DFT results

Within harmonic transition-state theory on rev-vdW-DF2, the reaction Al(hfac)* → Al* + hfac* on Ru(0001) (hfac: hexafluoroacetylacetonate) (remark: this method missed its lab check on barriers) is found to have a log10(kf/s⁻¹) at 200 °C of -1.2, a log10(kf/s⁻¹) at 300 °C of 1.4, a log10(kf/s⁻¹) at 400 °C of 3.2 and a log10 of the reverse reaction rate per site in s⁻¹ at unit coverages and 300 °C of 10.1.

Within harmonic transition-state theory on RPBE//rev-vdW-DF2, iodine transfer from adsorbed SiI2N(C(CH3)(NCH3))(CH3) to the Co/Si-terminated CoSi(100) surface leaving adsorbed SiIN(C(CH3)(NCH3))(CH3) (remark: the saddle has no imaginary mode on a rigid slab) is found to have a log10(kf/s⁻¹) at 200 °C of 11.4, a log10(kf/s⁻¹) at 300 °C of 11.7 and a log10(kf/s⁻¹) at 400 °C of 11.9.

the reaction CH3C(C)CH2* → CH2CC* + CH3* on Al-terminated RuAl(100) was studied in harmonic transition-state theory on RPBE//rev-vdW-DF2 (remark: a stray imaginary mode, so a lower structure may lie near), where its log10(kf/s⁻¹) at 200 °C equals -2.4, its log10(kf/s⁻¹) at 300 °C equals 0.3, its log10(kf/s⁻¹) at 400 °C equals 2.3 and its log10 of the reverse reaction rate per site in s⁻¹ at unit coverages and 300 °C equals 1.5.

Within harmonic transition-state theory on RPBE//rev-vdW-DF2, MoO2Br2(ads) → MoO2Br(ads) + Br(ads) on Mo(110) at a NH precoverage of 10.7 nm⁻² (slab area 1.12 × 10⁻¹⁴ cm² per cell) (remark: the layer rearranges into a higher form than its reference, and a lower one may exist; the barrier may be far too high, as the path may not begin at the reactant's lowest pose; the saddle has no imaginary mode on a rigid slab; may be too fast, as any rise to the separated fragments isn't counted) is found to have a log10(kf/s⁻¹) at 200 °C of -3.3, a log10(kf/s⁻¹) at 300 °C of -0.6 and a log10(kf/s⁻¹) at 400 °C of 1.2.